{"formula": "hexagonal Be4NaO4", "sg": "P-6m2", "xc": "r2SCAN+rVV10", "magnetization M [Bohr magnetons per atom]": 0.00}
{"formula": "monoclinic NaSbSe2", "sg": "Cc", "xc": "DFT-r2SCAN", "magnetization M [Bohr magnetons per atom]": 0.00}
{"formula": "trirutile-type F6LiV2", "xc": "DFT-PBE", "magnetization M [Bohr magnetons per atom]": 0.56}
{"formula": "cubic Cl3CrRb", "sg": "Pm-3m", "xc": "r2SCAN+U+rVV10", "magnetization M [Bohr magnetons per atom]": 0.80}
{"formula": "orthorhombic CuSe3TiTl", "sg": "Cmcm", "xc": "DFT-HSE06", "magnetization M [Bohr magnetons per atom]": 0.00}
{"formula": "MgOsGe2", "sg": "P42/mnm", "xc": "DFT-r2SCAN", "magnetization M [Bohr magnetons per atom]": 0.00}
{"formula": "tetragonal F4KTl", "sg": "I41/a", "xc": "DFT-r2SCAN", "magnetization M [Bohr magnetons per atom]": 0.00}
{"formula": "orthorhombic B4Fe2Mo", "sg": "Immm", "xc": "DFT-PBE", "magnetization M [Bohr magnetons per atom]": 0.00}
{"formula": "orthorhombic dicalcium stannate", "sg": "Pbam", "xc": "DFT-PBE", "magnetization M [Bohr magnetons per atom]": 0.00}
{"formula": "orthorhombic CoRh", "sg": "Pmmn", "xc": "DFT-PBEsol", "magnetization M [Bohr magnetons per atom]": 1.02}
{"formula": "tetragonal InMn2Ni4Sn", "sg": "I41/amd", "xc": "DFT-r2SCAN", "magnetization M [Bohr magnetons per atom]": 1.15}
{"formula": "triclinic AuO6Y3", "sg": "P-1", "xc": "DFT-r2SCAN", "magnetization M [Bohr magnetons per atom]": 0.00}